{"formula": "W(110) with 3.5 Cl per nm² on its terrace", "case": "etch step *WO + *Cl → WOCl(g) (the W is an adatom, and takes Cl from the terrace), 1.13 nm² cell", "xc": "rev-vdW-DF2//r2SCAN+rVV10", "remark": "not checked against measurements; the open-shell product is less sure", "energy of reaction with the products at infinite separation [eV]": 5.85, "reaction energy of the product desorption step [eV]": 6.54, "energy cost of releasing the gaseous product from its lowest adsorbed form found [eV]": 6.67}
{"formula": "SiO2 (amorphous, surface OH: 4.1 nm⁻²)", "case": "band of the rock of CH3 bonded to C (mixed with the C-C stretch of CH2 bonded to C and Si; wag of CH2 bonded to C and Si; the higher in wavenumber of 2 such; one mode per cell) at the reacting site after the step O-H* + Si(nPr)Cl3 → O-Si(nPr)Cl2* + HCl, simulation cell of 1.5 nm²", "xc": "rev-vdW-DF2", "remark": "not checked against measurements; one small patch, and a learned potential made the glass; the product may have lower forms", "infrared intensity I_⊥ (per cell, field perpendicular to the surface plane) [km/mol]": 1.5}
{"formula": "gas-phase dissociative ionization e⁻ + CF3CHFCF3 → i-C3F7⁺ + H + 2 e⁻", "case": "parent molecule: 1,1,1,2,3,3,3-heptafluoropropane", "xc": "r2SCAN-D4//ωB97X-D3(BJ)", "thermochemical threshold at 0 K [eV]": 14.10}
{"formula": "gaseous GaHEt", "case": "name: ethylhydridogallium", "xc": "ωB97M-V//ωB97X-D3(BJ)", "energy of the optimised cation relative to the vertically ionised molecule [eV]": -1.04, "change in anion energy upon geometry optimization from the neutral structure [eV]": -0.38}
{"formula": "h-BN-like GaN with 8.33% In substitution on the cation sublattice, layers constrained to be planar", "case": "cell and ions relaxed to zero stress, single Ga44In4N48 SQS cell", "xc": "r²SCAN", "remark": "not checked against measurements", "energy relative to the wurtzite-type (B4) structure [meV per formula unit]": 477.8}
{"formula": "gas-phase ion-pair formation e⁻ + Nb(OMe) → Nb⁺ + OCH3⁻ + e⁻", "xc": "CCSD(T)//ωB97X-D3(BJ)", "remark": "not checked against measurements; an atom's spin-orbit lowering may be too small", "thermochemical threshold at 0 K [eV]": 9.54}
{"formula": "substitutional Cr–Te vacancy complex, with Cr at the Mo site, in freestanding monolayer 2H-MoTe2", "xc": "HSE06", "remark": "not checked against measurements", "E_bind for neutral pair from neutral constituents (positive means attraction) [eV]": 0.84}
{"formula": "polar orthorhombic (Pca21) Hf0.5Zr0.5O2 with Sn on 6.25% of the cation sites", "case": "stress-free, one quasi-random Hf15Zr15Sn2O64 cell", "xc": "PBEsol", "remark": "not checked against measurements", "bulk modulus (Voigt–Reuss–Hill average) [GPa]": 201, "Hill average of the shear modulus, μ_H [GPa]": 105}
{"formula": "bixbyite In2O3", "sg": "Ia-3", "case": "Sn on In's site next to a vacancy of In, charge -1, spin 1/2, on the In site with 6 O at a mean 2.18 Å and the In site with 6 O at a mean 2.19 Å, about C1 symmetry, nucleus: Sn with 6 O at 1.99 to 2.15 Å, part of the defect, 5.36 Å from the atom with the most spin", "xc": "DD-PBE0 on HSE06 geometries", "remark": "this charge is never the stable one", "integrated spin magnetization in the atom's Voronoi volume [electrons]": 0.000}
{"formula": "InGaZnO4 in the amorphous phase", "case": "O atom (bonded to 1 In, 1 Ga and 1 Zn; 3.73 Å from the defect) at an O vacancy holding two H (charge +2; as one H on metal and a hydroxyl; the missing O was bonded to 2 In, 1 Ga and 1 Zn; nearest metals Ga at 2.0 Å, In at 2.2 Å, Zn at 2.5 Å, In at 2.5 Å and Zn at 3.2 Å)", "xc": "r²SCAN", "remark": "such values missed their lab check; a learned potential made the glass", "nuclear quadrupole coupling constant C_Q of ¹⁷O [MHz]": 4.42, "electric-field-gradient (EFG) asymmetry η": 0.89}
{"formula": "clean AlN(10-10)", "case": "N atom (bonded to 2 C, and to Al of the surface) of intact adsorbed pyridine, coverage = 1.08/nm2", "xc": "r2SCAN ΔSCF on r2SCAN+rVV10 geometries", "remark": "not checked against measurements", "initial-state part of the N 1s shift (relative to N bonded to 2 C in gaseous pyridine) [eV]": 2.49}
{"formula": "tetragonal (P42/nmc) phase of HfO2 doped with Ba on 3.12% of cation sites, with 1.56% of the O sites vacant for charge compensation", "case": "Hf31BaO63 SQS supercell, one configuration, matched to the polar phase's (001) plane at 0% biaxial strain, own lowest-energy orientation", "xc": "r2SCAN+rVV10", "remark": "the tetragonal cell is distorted, and is tetragonal only on average", "mean Bader net atomic charge on barium [e]": 1.54, "mean Bader net atomic charge on hafnium [e]": 2.73, "mean Bader net atomic charge on oxygen [e]": -1.37}
{"formula": "HZO", "sg": "Pc", "case": "Hf-site Cu, ordered phase of the alloy, minimum-energy defect configuration at each q", "xc": "DD-r2SCAN", "remark": "not checked against measurements", "P_min (q = -3, E_F at VBM), lowest principal value of the elastic dipole tensor P_ij (P > 0 for expansion) [eV]": 4.4, "elastic dipole tensor, middle principal component, q = -3, E_F at VBM, positive if the defect expands the lattice [eV]": 14.7, "largest principal value of the elastic dipole tensor in charge state -3 with the Fermi level at the VBM (positive for lattice expansion) [eV]": 16.0}
{"formula": "gallium zinc oxide (amorphous, 1 Ga per 5 Zn)", "case": "O atom (neighbours Zn at 1.87 Å (which has 4 O), Zn at 1.88 Å (3 O), Zn at 1.94 Å (4 O); 2.78 Å from the defect) at interstitial H (charge -1; as H on metal; nearest metals Zn at 1.6 Å, Zn at 1.8 Å, Zn at 1.9 Å, Zn at 3.3 Å and Zn at 3.4 Å)", "xc": "r²SCAN", "remark": "such values missed their lab check; a learned potential made the glass; usually not the lowest form at this charge", "nuclear quadrupole coupling constant C_Q of ¹⁷O [MHz]": 3.87, "electric-field-gradient (EFG) asymmetry η": 0.57}
{"formula": "amorphous Al2O3 with 7.2 OH per 100 Å² of surface", "case": "Mo(CO)6 adsorbed on a full inhibitor layer of HCOOH (bound by HCOOH + OH* → CHO2* + H2O; 4.5 per nm²), supercell area of 1.11 nm²", "xc": "r2SCAN+rVV10", "remark": "not checked against measurements; one patch of a glass that a learned potential made; the slab has a lower form", "molecular adsorption energy (negative if bound) [eV]": -0.59}
{"formula": "single antimony atom adsorbed on a suspended GaS monolayer", "xc": "HSE06", "remark": "such values missed their lab check", "ε(+1/0) − E_v [eV]": 1.29, "E_c − ε(+1/0) [eV]": 1.95, "(+1/0) charge transition level relative to the vacuum level [eV]": -5.49, "ε(0/-1) − E_v [eV]": 3.08, "E_c − ε(0/-1) [eV]": 0.16, "(0/-1) charge transition level relative to the vacuum level [eV]": -3.70}